| compound | space group | system | method | remark | result |
|---|---|---|---|---|---|
| Pb2Fe2OS2F2 | I4/mmm, tetragonal | -2% biaxial strain in the (001) plane | r2SCAN+rVV10 | - | largest spin moment on one atom 3.377 μB |
| H2AlCoO4 | Cm, monoclinic | - | rVV10 | doubtful | electron effective mass 0.74 m_e |
| Rb2SeBr4 | I4/mmm | +2% biaxial strain in the (110) plane | DFT-HSE06 | - | calculated band gap 2.90 eV |
| KLiO | P4/nmm, tetragonal | - | DFT-HSE06 | - | formation energy -1.40 eV/atom |